Calculated properties

[r²SCAN+D3(BJ)] 24H-CdI2 (P3m1), sheet, 3 layers: electron affinity = 3.83 eV
[HSE06@PBE] monoclinic ordered GaTe0.5Se0.25S0.25 (Cm, No. 8), 2D sheet, number of layers: 2 (remark: doubtful): electron affinity = 3.89 eV
[RPBE] GaAlP2 (R3m), (11-20) surface, 3.9 Å film: electron affinity = 3.65 eV
[DFT-LDA] tetragonal ScGaAlN3(110) surface (I4mm, No. 107), 8.6 Å thick layer: electron affinity = 2.94 eV
[HSE06@PBE] CuPt-ordered In0.5Al0.5P(11-20) surface, 8.1 Å thick layer: electron affinity = 3.77 eV
[DFT (PBE)] 1T-PtSSe, 2D sheet, number of layers: 2 (remark: doubtful): electron affinity = 5.35 eV
[PBE0@PBE] α-LiAlO2(11-20) surface, 7.0 Å thick layer: electron affinity = 1.68 eV
[DFT (PBEsol)] trigonal ordered Mg0.25Cd0.5Zn0.25O(11-20) surface (P3m1, No. 156), 6.8 Å thick layer: electron affinity = 4.68 eV
[SCAN] ZrSSe (P3m1), sheet, 1 layer (remark: doubtful): electron affinity = 5.21 eV
[vdW-DF-C09] rhombohedral ordered LiTa0.5Nb0.5O3(11-20) surface (R-3, No. 148), 10.3 Å thick layer: electron affinity = 3.81 eV
[DFT (PBEsol)] orthorhombic ordered Si1.5Ge0.5C(100) surface (Imm2, No. 44), 6.2 Å thick layer: electron affinity = 4.78 eV
[HSE06 hybrid DFT] 1T-HfSe2, 2D sheet, number of layers: 2: electron affinity = 4.85 eV
[HSE06@PBE] monoclinic Te2GeO6(010) surface (P2_1/c, No. 14), 6.9 Å thick layer: electron affinity = 3.68 eV
[DFT (PBEsol)] rhombohedral InGaO3(0001) surface (R-3, No. 148), 4.7 Å thick layer: electron affinity = 4.01 eV
[DFT (PBE)] monoclinic Si(001) surface (C2/m, No. 12), 20.4 Å thick hydrogen-passivated film: electron affinity = 3.90 eV
[r2SCAN meta-GGA] tetragonal Sc2BiO4Br(101) surface (P4/mmm, No. 123), 7.2 Å thick layer: electron affinity = 2.34 eV
[r2SCAN meta-GGA] tetragonal SnSi2Ge3(100) surface (I-4m2, No. 119), 8.1 Å thick hydrogen-passivated film: electron affinity = 3.40 eV
[DFT-LDA] GeSi2N4 (P21/m), (010) surface, 4.5 Å film: electron affinity = 5.40 eV
[HSE06 hybrid DFT] orthorhombic GaAl2As3(100) surface (Imm2, No. 44), 4.0 Å thick layer: electron affinity = 3.40 eV
[DFT (PBE)] Cd3Zn2S3Se2 (R3m), (11-20) surface, 6.1 Å film: electron affinity = 3.92 eV
[optB88-vdW] monoclinic ordered SnS1.4Se0.6 (Cm, No. 8), 2D sheet, number of layers: 2 (remark: doubtful): electron affinity = 5.69 eV
[DFT (PBE)] CaWO4 (I41/a), (001) surface, 8.6 Å film: electron affinity = 3.64 eV
[DFT-LDA] 3R-MoS2, 2D sheet, number of layers: 5 (remark: doubtful): electron affinity = 4.62 eV; vs measured: MoS2 (P63/mmc): electron affinity = 4 eV
[HSE03] orthorhombic CrSBr (Pmmn, No. 59), 2D sheet, number of layers: 2: electron affinity = 5.10 eV
[DFT (PBEsol)] InSb3Se3Te3, neutral Te antisite on the Se site (TeSe) (site 1 of 3) in a sheet, 20 atoms per supercell (remark: doubtful): electron affinity = 4.91 eV
[DFT (PBE)] Mg2Sb2SeS5, sheet (remark: doubtful): electron affinity = 4.97 eV
[DFT (PBEsol)] beta-Si3N4(0001) surface (P6_3/m, No. 176), 7.3 Å thick layer: electron affinity = 3.94 eV; vs measured: Si3N4 (amorphous): electron affinity = 2.1 eV
[DFT (PBE)] YOI, 2D sheet: electron affinity = 2.68 eV
[PBEsol+D3(BJ)] monoclinic Cu2GeSe3(010) surface (Cc, No. 9), 17.9 Å thick layer: electron affinity = 4.67 eV
[revTPSS] InAl2P2As (P3m1), (11-20) surface, 8.0 Å film: electron affinity = 4.18 eV
[PBE+D3] Ge3N4, (0001) surface slab, t ≈ 8 Å, outermost N atoms replaced with P: electron affinity = 4.64 eV
[HSE03] GeTiO3, Li replacing Ge (LiGe) in a sheet, 1-in-6 replacement (remark: doubtful): electron affinity = 4.59 eV